DFT results

[r2SCAN] K2GeF6 (space group #186): rigidity modulus = 15.2 GPa, elastic modulus = 38.8 GPa, Poisson's ratio σ = 0.27, ρ_calc = 3.38 g cm⁻³, incompressibility K = 28.6 GPa, AU = 0.03 [expt.: K2GeF6 (hexagonal): density 3.32 g/cm³]
[r2SCAN] AgMgCaGe2 (space group #119): rigidity modulus = 38.0 GPa, elastic modulus = 95.1 GPa, Poisson's ratio σ = 0.25, ρ_calc = 5.05 g cm⁻³, incompressibility K = 63.0 GPa, AU = 0.23